We ran DFT-r2SCAN on Zr3Se (Pnma) and found that its resistivity times mean free path along worst axis is 29.7 ×10⁻¹⁶ Ω m².

We ran DFT-r2SCAN on La3Pd4Ag2 (C2/m) and found that its states at the Fermi level per eV per atom of its element (La 5d) is 0.65, its states at the Fermi level per eV per atom of its element (La 4f) is 0.063, its states at the Fermi level per eV per atom of its element (Pd 4d) is 0.12 and its states at the Fermi level per eV per atom of its element (Ag 4d) is 0.034.

When Y2S3 (C2/m) is calculated with r²SCAN+rVV10 shifted to the HSE06 gap, the refractive index at long wavelengths is 2.35, the electronic permittivity is 5.51, the refractive index at 589 nm is 2.49, the birefringence at long wavelengths is 0.040, the birefringence at 589 nm is 0.042 and the onset of direct absorption at 1 per μm is 3.31 eV. Experiment gives Y2S3 (P21/m) a refractive index of 2.61 (at 589 nm).

We ran r²SCAN shifted to the HSE06 gap on barium hydride (Pnma) and found that its refractive index at 589 nm (along a) is 2.00, its refractive index at 589 nm (along b) is 1.98 and its refractive index at 589 nm (along c) is 2.02.

We ran DFT-r2SCAN on skutterudite PrRu₄Sb₁₂ and found that its bulk modulus is 104 GPa. As measured, PrRu4Sb12 (Im-3) has a bulk modulus of 111 GPa (filled skutterudite).

We ran DFT-r2SCAN on Sr₂Rh₄Sn₃ (Cmce) and found that its states at Fermi level with spin-orbit coupling is 0.42 per eV per atom.

We ran r²SCAN+rVV10 on C₈H₁₁ClN₄S (P-1) and found that its mean electron effective mass is 9.60 electron masses.

When C₁₀H₂₆IKN₂O₆ (P-1) is calculated with r²SCAN+rVV10, the quadrupole coupling size (N) is 0.108 MHz, the highest NQR line (N) is 0.095 MHz, the field gradient Vzz (I) is -2.77 ×10²¹ V/m², the field gradient's asymmetry (I) is 0.10, the quadrupole coupling size (I) is 46.2 MHz and the highest NQR line (I) is 13.8 MHz.

When Co6Ga5 (C2/m) is calculated with DFT-r2SCAN, the nearest neighbours (Co–Co) is 2.39 Å and the nearest neighbours (Co–Ga) is 2.40 Å.

We ran DFT-r2SCAN on BaZnSi2 (Pnma) and found that its mean Bader basin volume (Ba) is 25.7 Å³, its mean Bader basin volume (Zn) is 17.6 Å³ and its mean Bader basin volume (Si) is 23.5 Å³.

We ran DFT-r2SCAN on TiPt6In (P4/mmm) and found that its colour CIELAB (L*) is 84, its colour CIELAB (a*) is -3, its colour CIELAB (b*) is -2 and its colour CIELAB (C*) is 4.

We ran DFT-r2SCAN on NdCoSi₃ (I4mm) and found that its formation energy is -0.61 eV per atom.

When Rb₃AlSe₃ (C2/m) is calculated with r²SCAN+rVV10, the theoretical band gap is 2.74 eV.

When BaAg₂Se₂ (Pnma) is calculated with r²SCAN+rVV10, the field gradient Vzz (Ba) is -4.85 ×10²¹ V/m², the field gradient's asymmetry (Ba) is 0.30, the quadrupole coupling size (Ba) is 27.7 MHz and the highest NQR line (Ba) is 14.0 MHz.

When GdAu₂(SO₄)₄ (C2/m) is calculated with r²SCAN shifted to the HSE06 gap, the refractive index at long wavelengths is 1.83, the electronic permittivity is 3.34, the refractive index at 589 nm is 1.97, the birefringence at long wavelengths is 0.214, the birefringence at 589 nm is 0.439 and the onset of direct absorption at 1 per μm is 2.10 eV.

When CuFeIrO₆ (C2/c) is calculated with r²SCAN+U, the volume is 10.5 Å³ per atom.

When cubic SrNbO₃ is calculated with DFT-r2SCAN, the elastic constant (C11) is 376 GPa, the elastic constant (C12) is 97.5 GPa and the elastic constant (C44) is 66.7 GPa.

When cobalt distannide (Cmce) is calculated with DFT-r2SCAN, the mean Bader basin volume (Co) is 14.2 Å³ and the mean Bader basin volume (Sn) is 21.1 Å³.

When Na2Er2HfS6 (C2/m) is calculated with DFT-r2SCAN, the electron mass (along b) is 0.51 m_e, the electron mass (at 3° from a) is 0.57 m_e and the electron mass (at 3° from the normal to the ab plane) is 1.1 m_e.

When NaGaP₂Se₆ (P-31c) is calculated with r²SCAN+rVV10, the nearest neighbours (P–Se) is 2.20 Å, the nearest neighbours (Ga–Se) is 2.63 Å and the nearest neighbours (Na–Se) is 2.94 Å.

We ran DFT-r2SCAN on MgAg₈Ga₂ (C2/m) and found that its interband ε2 (3 eV) is 6.1 and its interband ε2 (5 eV) is 3.3.

We ran DFT-r2SCAN on Ta₅VRu₆ (Immm) and found that its elastic constant (C44) is 105 GPa, its elastic constant (C55) is 151 GPa and its elastic constant (C66) is 79.8 GPa.

We ran r²SCAN+U on MnVF₆ (P-1) and found that its net magnetic moment is 0.75 μB per atom.

We ran DFT-HSE06 on LaRh₂GaGe (I4mm) and found that its theoretical band gap is 0.00 eV.